{"compound": "Ge-Ge bond cleavage by NH3 in the germanium cluster model GeH2(GeH3)-GeH3 in water", "system": "3 additional explicit water molecules, 1 M etchant, direct pathway without adduct formation", "method": "B3LYP-D4/C-PCM", "remark": "this method missed its lab check; ωB97M-V's barriers for Ge and SiGe are far above those from measured etch rates", "Gibbs energy rise at 25 °C (between the two points that set ωB97M-V's barrier) [kJ/mol]": 158.0}
{"compound": "(111)-oriented CoSi2 with a bare surface ending in the atomic planes Si, Co, Si", "system": "F atom (in F3S; bonded to S; one of 3 alike) of reacted SF6 (split into F3S (on Co) and 3 × F (on Si)), areal coverage of 0.91 per square nanometer", "method": "RPBE ΔSCF on r2SCAN+rVV10 geometries", "remark": "not checked against measurements; other products may be lower", "core-level F 1s binding-energy shift (relative to F bonded to S in gaseous SF6, after adding the adsorbate-free surface's work function) [eV]": -3.27}
{"compound": "O-Ru(CO)3(tmm·H)* on amorphous TiO2 (4.1 OH nm⁻²) formed by chemisorption of Ru(tmm)(CO)3 at a surface O-H site", "system": "reaction Ru(CO)3(tmm·H)* + H2 → RuH(CO)3(tmm·H)* + H* (with that H on an atom that held the fragment, and then RuC7H8O3 leaves to the gas), slab cell with a surface area of 1.46 nm²", "method": "r2SCAN+rVV10", "remark": "one patch of a glass that a learned potential made", "length of the new H-O bond in the product [Å]": 0.97, "length of the new Ru-H bond in the product [Å]": 1.65}
{"compound": "breaking of the Si-N bond by HF2⁻(aq) in SiN_x modeled as the cluster Si(NH2)3-NHSi(NH2)3", "system": "3 extra explicit H2O, [etchant] = 1 M, associative pathway", "method": "LC-ωPBE-D3(BJ)/SMD//B3LYP-D4", "remark": "this method missed its lab check", "Gibbs energy of the reactant complex relative to the separated reactants (25 °C) [kJ/mol]": 9.4, "Gibbs energy of the first transition state relative to the separated reactants (Si-F forms, 25 °C) [kJ/mol]": 25.1, "Gibbs energy of the first intermediate relative to the separated reactants (adduct, 25 °C) [kJ/mol]": -27.9, "Gibbs energy of the second intermediate relative to the separated reactants (adduct, 25 °C) [kJ/mol]": 21.8, "Gibbs energy of the third transition state relative to the separated reactants (H transfer, 25 °C) [kJ/mol]": 25.1, "Gibbs energy of the third intermediate relative to the separated reactants (adduct, 25 °C) [kJ/mol]": -0.2}
{"compound": "NH2/NH-terminated amorphous Si3N4 (4.3 NH2/nm², 4.3 NH/nm²)", "system": "reaction Ru(tmm)(CO)3 → Ru(tmm)(CO)2* + CO (Ru(tmm)(CO)3 = tricarbonyl(trimethylenemethane)ruthenium) at a full inhibitor layer of butyltrihydroxysilane (bound by Si(nBu)(OH)3 + NH2* → SiC4H11O3* + NH3; 3.4 per nm²), less one molecule per cell,, slab cell with a surface area of 1.16 nm²", "method": "HSE06-D3(BJ)//r2SCAN+rVV10", "remark": "not checked against measurements; its edge-sharing tetrahedra may be unusually reactive; one patch of a glass that a learned potential made; the reference layer relaxed to a lower form; the slab has a lower form", "transition-state energy (relative to the separated reactants) [eV]": 1.61, "activation barrier (from the adsorbed state) [eV]": 2.31, "shift of the transition-state energy by the inhibitor (inhibited less uninhibited surface, each at its best site) [eV]": 0.76, "reaction energy (from the separated reactants to the adsorbed products) [eV]": 1.12, "reaction energy (from the separated reactants to the separated products) [eV]": 1.13}
{"compound": "the gas-phase reaction GeMe3(iPr-amd) → GeMe3 + iPr-amd", "system": "iPr-amd: N,N'-diisopropylacetamidinato", "method": "a collision-limit estimate on CCSD(T)//PBE0-D3(BJ)", "remark": "not checked against measurements", "log10 of an upper bound on the high-pressure rate constant in s⁻¹ (200 °C)": -15.1, "log10 of an upper bound on the high-pressure rate constant in s⁻¹ (300 °C)": -8.8, "log10 of an upper bound on the high-pressure rate constant in s⁻¹ (400 °C)": -4.4}
{"compound": "Si(100)-(2×1), with one F on each dimer atom", "system": "etch step (*O)(*Si)(*SiF)SiF + HF(g) → (*O)(*Si)SiF2 + *SiHF (HF breaking the Si-Si dimer bond; O inserted in one of its back bonds), 1.18 nm² cell", "method": "rev-vdW-DF2//r2SCAN+rVV10", "remark": "r2SCAN+rVV10 missed its lab check on barriers", "activation barrier (from the adsorbed state) [eV]": 1.43, "transition-state energy (relative to the separated reactants) [eV]": 1.13, "reverse barrier [eV]": 2.89}
{"compound": "free pair of neutral helium and platinum atoms", "system": "lowest state identified, atoms colliding head-on, vs. initial relative kinetic energy", "method": "scalar-relativistic LDA", "remark": "not checked against measurements; lacks spin-orbit coupling, which matters here", "distance of closest approach (at 1 eV) [Å]": 1.349, "distance of closest approach (at 3 eV) [Å]": 1.230, "distance of closest approach (at 10 eV) [Å]": 1.058, "distance of closest approach (at 30 eV) [Å]": 0.873, "distance of closest approach (at 100 eV) [Å]": 0.658}
{"compound": "IrAl", "space_group": "Pm-3m", "system": "substitutional Ru on the Al sublattice at an anti-phase boundary on (110), fault vector 1/2[1-11], slid laterally off the ideal configuration", "method": "r²SCAN", "Bader charge of Ru (on the site nearest the fault plane) [e]": -0.01, "distance from Ru to its nearest atom (on the site nearest the fault plane) [Å]": 2.539, "Bader charge of Ru (far from the fault) [e]": 0.02, "distance from Ru to its nearest atom (far from the fault) [Å]": 2.639, "relaxation volume (far from the fault) [Å³]": 2.8}
{"compound": "gas-phase dissociative ionization e⁻ + nPrCHO → CH3CH2CHCHO + H⁺ + 2 e⁻", "system": "parent molecule: butanal", "method": "PBE0-D3(BJ)//ωB97X-D3(BJ)", "thermochemical threshold energy at 0 K [eV]": 17.26}
{"compound": "amorphous phase of In-Ga-Zn-O with 3:1:2 cation stoichiometry", "system": "In atom (bonded to 6 O; 3.94 Å from the defect) at interstitial H (charge -1; as a hydroxyl; nearest metals Zn at 2.3 Å, Ga at 2.4 Å, Zn at 2.7 Å, In at 2.8 Å and Ga at 2.8 Å)", "method": "HSE06 on r2SCAN geometries", "remark": "such values missed their lab check, which had only other elements; a learned potential made the glass; it may ionize in a larger cell; metals trap two of the electrons, and in HSE06 such forms are almost never as stable as charge +1; includes a lasting rearrangement of the glass", "quadrupole coupling C_Q of ¹¹⁵In [MHz]": -197}
{"compound": "the aqueous cleavage of the Ti-O bond of Ti(OH)3-OSi(OH)3 (a cluster model of a silicate of Ti) by HF with H3O⁺", "system": "3 further explicit waters, etchant at 1 mol/L, its parts already together, a path on which the metal first binds the new group", "method": "r2SCAN-D4/SMD//B3LYP-D4", "remark": "this method missed its lab check; includes the metal's uptake of water; the metal may hold too few waters; forms with a further bridge, which can be much lower, were left out", "Gibbs energy of the reactant complex relative to the separated reactants (25 °C) [kJ/mol]": -15.3, "Gibbs energy of the first intermediate relative to the separated reactants (with the bond whole and a new group other than water on the metal, 25 °C) [kJ/mol]": -45.9, "Gibbs energy of the second transition state relative to the separated reactants (H transfer, 25 °C) [kJ/mol]": -24.7, "Gibbs energy of the second intermediate relative to the separated reactants (with the bond whole and a new group other than water on the metal, 25 °C) [kJ/mol]": -21.5, "Gibbs energy of the third transition state relative to the separated reactants (Ti-O breaks, 25 °C) [kJ/mol]": -14.0, "Gibbs energy of the product complex relative to the separated reactants (25 °C) [kJ/mol]": -21.8}
{"compound": "the reaction Ta(N(CH3)2)2(NH3)* → Ta(N(CH3)2)(NH3)* + N(CH3)2* on N-terminated ε-TaN(10-11)", "method": "harmonic transition-state theory on rev-vdW-DF2", "remark": "this method missed its lab check on barriers; close to its periodic image, so may depend on the cell's size", "log10 of the forward rate constant in s⁻¹ (200 °C)": 5.2, "log10 of the forward rate constant in s⁻¹ (300 °C)": 6.7, "log10 of the forward rate constant in s⁻¹ (400 °C)": 7.8, "log10 of the backward rate constant in s⁻¹ (300 °C, per site at unit coverages)": 4.1}
{"compound": "gaseous MoCl5(NCMe)", "system": "NCMe: acetonitrile", "method": "PBE0-D3(BJ)", "shortest Mo-Cl distance (centre to ligand) [Å]": 2.240, "longest Mo-Cl distance (centre to ligand) [Å]": 2.313, "Mo-N distance (centre to ligand) [Å]": 2.219, "intrinsic atomic orbital charge on the central Mo [e]": 1.24, "Bader charge on the central Mo [e]": 2.20}
{"compound": "Ru(0001) surface with a 1/4 ML p(2×2) oxygen adlayer in hcp hollow sites", "system": "surface Ru atom (bonded to 9 Ru, and to N of the adsorbate; 1.2 Å below the adsorbate-free surface's top heavy atom) beside intact adsorbed N2O, areal coverage of 0.99 per square nanometer", "method": "RPBE ΔSCF on r2SCAN+rVV10 geometries", "remark": "at best metastable, as a reacted form is lower", "core-level Ru 3d5/2 binding energy (from the Fermi level, calibrated to one measured line) [eV]": 279.77, "core-level Ru 3d5/2 binding-energy shift (relative to the substrate's own line) [eV]": -0.23}
{"compound": "a free-standing (001) film of 2 cation layers cut from monoclinic (P21/c) ZrO2", "system": "with 2 × (O replaced by 2 F) on each face per 27 Å² cell", "method": "r2SCAN+rVV10", "remark": "not checked against measurements", "effective coordination number in cation layer 1 (counted from the surface, mean of both faces)": 6.5}
{"compound": "hydroxylated wz-ZnO(0001) (5.6 μ-OH nm⁻²)", "system": "Cl atom (in Cl3Zr; bonded to Zr) of the adsorbed product of the step O-H* + ZrCl4 → O-ZrCl3* + HCl, areal coverage of 0.92 per square nanometer", "method": "r2SCAN+rVV10", "remark": "the slab has an unscreened polarization field; the product may have lower forms", "bond length Cl-Zr [Å]": 2.38, "height above the adsorbate-free surface's top heavy atom [Å]": 3.9}
{"compound": "Mo(CO)6 on amorphous SiO2 bearing 4.1 nm⁻² F", "system": "molecularly adsorbed at 0.69 per nm²", "method": "HSE06-D3//r2SCAN+rVV10", "remark": "not checked against measurements; one small patch, and a learned potential made the glass; the surface is metastable, as it has a lower form", "adsorption energy (negative if bound) [eV]": -0.74}
{"compound": "rocksalt-structured Al0.67Sc0.33N with substitutional Gd at a cation fraction of 4.17%", "system": "σ = 0, single SQS configuration, Al30Sc16Gd2N48", "method": "HSE06 on r2SCAN+rVV10 geometries", "remark": "the same calculation in r2SCAN+rVV10 missed its lab check", "energy relative to the wurtzite phase [meV per formula unit]": 165.0}
{"compound": "surface decomposition of CHOH* to HCO* + H* on the Si termination of TiSi2(111) in the C54 phase", "method": "optB88-vdW//rev-vdW-DF2", "remark": "the same calculation in rev-vdW-DF2 missed its lab check", "activation barrier from the adsorbed reactant [eV]": 0.54}
{"compound": "InGaZnO4 (amorphous)", "system": "O atom (bonded to 1 In, 2 Ga and 1 Zn; 3.14 Å from the defect) at an O vacancy (charge 0; the missing O was bonded to 1 In, 1 Ga and 1 Zn; nearest metals Zn at 1.7 Å, Ga at 1.7 Å, In at 2.5 Å, Ga at 2.6 Å and In at 2.9 Å)", "method": "HSE06 on r2SCAN geometries", "remark": "such values missed their lab check; a learned potential made the glass; includes a lasting rearrangement of the glass", "quadrupole coupling C_Q of ¹⁷O [MHz]": 3.25}
{"compound": "nonpolar o-phase (Pbcn) Hf0.5Zr0.5O2 (100) film with 5 layers of metal ions and vacuum on both sides", "system": "Miller indices referred to a 4.9 × 5.7 × 5.2 Å cell, alternating Hf and Zr planes, clean surface", "method": "r2SCAN+rVV10", "remark": "this method missed its lab check", "change from the bulk in the spacing between cation layers 1 and 2 (counted from the surface, mean of both faces) [%]": -0.9, "change from the bulk in the spacing between cation layers 2 and 3 (counted from the surface, mean of both faces) [%]": 0.2}
{"compound": "surface reaction Ti(NH3)F4_ads → Ti(NH3)F3_ads + F_ads on TiN(100), N/Ti termination", "method": "RPBE//rev-vdW-DF2", "activation barrier from the adsorbed reactant [eV]": 1.49}
{"compound": "polar orthorhombic (Pca21) ZrO2 with Sr on 3.12% of the cation sites and compensating vacancies on 1.56% of the O sites", "system": "ε = +1% (biaxial), (001) film, Zr31SrO63 SQS supercell, uniform P reversal along the tetragonal-mediated path", "method": "r²SCAN", "remark": "not checked against measurements; the tetragonal structure is distorted", "energy of the reversed state relative to the start, with the dopants left in place [meV per formula unit]": 20.5, "spontaneous polarization (half the charge switched along c) [μC/cm²]": 42.5}
{"compound": "rock salt MgO", "system": "Ga_Mg", "method": "HSE06", "distance from the Ga atom to its nearest neighbour, O (charge +1) [Å]": 2.02, "displacement of the Ga atom from the lattice site (charge +1) [Å]": 0.00, "distance from the Ga atom to its nearest neighbour, O (charge -1) [Å]": 2.30, "displacement of the Ga atom from the lattice site (charge -1) [Å]": 0.00}
{"compound": "NH3-assisted hydrolysis of the Si–C bond in Si(OH)3-CH3 (a low-k organosilicate cluster model) in aqueous solution", "system": "3 extra explicit H2O, [etchant] = 1 M, associative pathway", "method": "ωB97M-V/SMD//B3LYP-D4", "remark": "this method missed its lab check; the change with temperature is unreliable", "Gibbs energy barrier at 80 °C (largest rise from the reactants or any minimum reached first) [kJ/mol]": 173.4, "log10 of the Eyring rate per bond in s⁻¹ (80 °C, 1 mol/L of etchant)": -12.8}
{"compound": "2L WSe2 (R-type, AbA BcB → AbA CaC sliding)", "system": "at 8 GPa vertical pressure, sites listed from the bottom up, capitals for anions", "method": "LDA", "remark": "not checked against measurements", "lattice constant (fixed at the lone layer's) [Å]": 3.252, "change in the electrostatic potential step (vacuum above minus below) [mV]": 291.7, "switchable 2D polarization (half the magnitude of the change in the vertical dipole per area) [pC/m]": 1.291, "sliding barrier [meV per unit cell]": 72.22, "sliding barrier per area [meV/Å²]": 7.883, "peak interlayer shear stress [MPa]": 2104}
{"compound": "aqueous-phase germanium–silicon bond oxidation of Ge(OSiH3)3-SiH3 (a model cluster for SiGe covered by its native oxide) with peracetic acid as the oxidizer", "system": "explicit solvation by 3 extra waters, 1 molar etchant, oxidation in more than one elementary step", "method": "r2SCAN-D4/SMD//B3LYP-D4", "remark": "this method missed its lab check", "Gibbs energy of the reactant complex relative to the separated reactants (25 °C) [kJ/mol]": 21.4, "Gibbs energy of the first intermediate relative to the separated reactants (with the bond whole, 25 °C) [kJ/mol]": 24.0, "Gibbs energy of the second transition state relative to the separated reactants (Ge-Si breaks and H transfer, 25 °C) [kJ/mol]": 25.2, "Gibbs energy of the second intermediate relative to the separated reactants (with the bond broken and nothing in its place, 25 °C) [kJ/mol]": -8.5, "Gibbs energy of the third transition state relative to the separated reactants (2 Ge-O bonds form and O-O breaks, 25 °C) [kJ/mol]": 4.1, "Gibbs energy of the product complex relative to the separated reactants (25 °C) [kJ/mol]": -412.1}
{"compound": "CuAl2", "space_group": "I4/mcm", "system": "Ta_Al", "method": "r²SCAN", "relaxation volume (192-site supercell) [Å³]": 1.2, "distance from the defect atom to the nearest Al atom [Å]": 2.67, "displacement of the Ta defect atom from the center of its site [Å]": 0.23, "Bader charge of the Ta defect atom [e]": 0.11}
{"compound": "e + AuO → Au+ + O- + e (ion-pair production, gas phase)", "method": "r2SCAN-D4//ωB97X-D3(BJ)", "remark": "not checked against measurements; includes a large, rough spin-orbit shift", "thermochemical threshold energy at 0 K [eV]": 10.76}
{"compound": "the gas-phase dissociation BBr3(NCMe)⁻ → BBr2(NCMe)⁻ + Br", "system": "NCMe: acetonitrile", "method": "ωB97M-V//ωB97X-D3(BJ)", "remark": "not checked against measurements", "dissociation energy at 0 K [eV]": 2.62}
{"compound": "amorphous SiO2/amorphous InGaZnO4 heterostructure", "system": "O atom (bonded to 2 Ga at 1.81 to 1.82 Å with an angle of 112°; 1.8 Å from the defect's centre; 3.9 Å into the amorphous InGaZnO4 from the interface) at a Ga vacancy with added H (charge +1; spin moment 1 μB; 2.8 Å into the amorphous InGaZnO4 from the interface) in a stack", "method": "PBEsol ΔSCF on HSE06 geometries", "remark": "atoms' shifts narrowly missed their lab check; one small model of the interface; the mean of any spin-split line; includes a wider rearrangement of the stack", "core-level O 1s binding-energy shift (relative to the mean line inside the amorphous InGaZnO4 without the defect) [eV]": -0.31}